Simulation summary

- gaseous WOS, name: oxosulfidotungsten: ωB97X-D3(BJ) (remark: a ground state's spin is unsure) harmonic vibrational frequency of mode 1 of 3 (ascending order) 256 cm-1, harmonic vibrational frequency of mode 2 of 3 (ascending order) 584 cm-1, harmonic vibrational frequency of mode 3 of 3 (ascending order) 1065 cm-1
- OH-terminated 4H-SiC(0001) (one OH per surface Si atom), band of the symmetric C-H stretch of CH3 bonded to Si (3 modes per cell) at the reacting site after the step O-H* + SiMe3(NMe2) → O-SiMe3* + HNMe2, 1.0 nm² supercell: PBEsol (remark: an idealized termination; the product may have lower forms) harmonic vibrational frequency (intensity-weighted average) 2956 cm-1
- monoclinic Ga2O3, interstitial C (C_i), charge +4, Cs symmetry, local vibrational mode: the highest of 4 found about its light atoms, mainly a stretch of O-C: r2SCAN (remark: its lab check passed, but had no case like this; further local modes may be missing) harmonic frequency 1432 cm-1, harmonic LVM frequency (defect carbon as ¹³C instead of ¹²C) 1391 cm-1, ω_harm (¹⁶O→¹⁸O, one O at 1.29 Å from defect C) 1419 cm-1
- hydroxylated m-HfO2(001) surface at a bridging OH coverage of 7.6 nm⁻², band of the antisymmetric Hf-O stretch of O bonded to three Hf (mixed with the bend of OH bonded to three Hf; skeletal bend at Hf bonded to six O; the highest in wavenumber of 3 such; one mode per cell) at the reacting site after the step O-H* + HfCl4 → O-HfCl3* + HCl, 1.1 nm² supercell: r2SCAN+rVV10 (remark: such values missed their lab check in r2SCAN+rVV10; the product may have lower forms) harmonic vibrational frequency 632 cm-1, ω_harm (D in place of H) 641 cm-1
- Cu(111) with no preadsorbed species, band of the skeletal bend at CH bonded to two C (mixed with the skeletal bend at C bonded to two C and N; the 3rd highest in wavenumber of 5 such; one mode per cell) at the reacting site after the step aniline → NHPh* + H* (aniline dissociates at a bond to H), 0.9 nm² supercell: rev-vdW-DF2 (remark: such values missed their lab check in r2SCAN+rVV10; the product may have lower forms) harmonic vibrational frequency 680 cm-1
- clean GaN(0001)-2×2 with Ga adatoms, band of the antisymmetric stretch of H bonded to two Ga (mixed with the symmetric stretch of H bonded to two Ga; one mode per cell) at the reacting site after the step H2(g) → H* + H* (at an adatom and the nearest rest atom (bare Ga and bare Ga)), 1.0 nm² cell: rev-vdW-DF2 (remark: the product may have lower forms) harmonic vibrational frequency 1346 cm-1
- beta-Si3N4 [P63/m], Mg on Si's site next to Mg on Si's site, charge -2, C1 symmetry, local vibrational mode: the highest of 2 found about its light atoms, mostly of atoms other than the defect's Mg: PBEsol at r2SCAN's lattice (remark: the defect has a further local mode, which wasn't calculated; further local modes may be missing) harmonic frequency 1235 cm-1
- otherwise H-covered Si(110), band of the Si-B stretch of BH2 bonded to Si (mixed with the motion of the slab's own bonds; one mode per cell) at the reacting site after the step BH3(g) → BH2* + H* (at two bonded surface atoms (bare Si and bare Si)), 1.3 nm² cell: rev-vdW-DF2 (remark: the product may have lower forms) harmonic vibrational frequency 659 cm-1